## initially bare Al(111), then modified (added F: 3.6 per nm²), recoil ejection of AlF from the surface, kick along the outward normal to the group AlF as a whole, which has 3 Al-Al and 2 Al-F bonds to the surface and whose Al lies 1.57 Å below the highest atom, 0.83 nm² cell at 0 K, one trajectory after a recoil of 5.645 eV
r2SCAN molecular dynamics results
kinetic energy of the AlF along the normal (at 223.54 fs): 0.19 eV